Computed values

ordered GaTe0.375Se0.5S0.125 [P1]
functional: r²SCAN+D3(BJ)
calculated largest spacing between adjacent energy levels near the Fermi level: 0.675 eV
calculated occupied-unoccupied gap: 0.675 eV

Rb3LaCl6 (010) [C2/m], slab thickness = 16.0 Å
functional: DFT-HSE06
calculated energy band gap: 6.06 eV

rhombohedral molybdenum diboride, Cd replacing Mo, on 1 of 8 sublattice sites
functional: DFT-r2SCAN
a-axis lattice constant: 3.026 Å
lattice parameter c: 21.22 Å
average nearest-neighbor distance at the 10-coordinate dopant site: 2.467 Å
atomic volume change ΔΩ/Ω0: 2.506 %

GaAlS3 [R32], P replacing S (site 1 of 2), on 1 of 24 sublattice sites
functional: DFT-HSE06
ΔE_sub: 2.37 eV

AgNbSe3 (100) [Cmcm], slab thickness = 3.5 Å
functional: PBEsol+DMFT
maximum long-time d-shell magnetic moment in the paramagnetic phase: 0.054 μB
largest instantaneous d-shell moment m_inst: 1.669 μB

BeHg4Se5 [I-4]
functional: r²SCAN+SOC
formation energy: -0.39 eV/atom

TiNi3Al4 (100) [I4/mmm], slab thickness = 7.7 Å
functional: HSEsol
WF: 4.48 eV

ordered W0.5Mo0.5Ru3 [P-3m1]
functional: DFT-HSE06
calculated energy band gap: 0.00 eV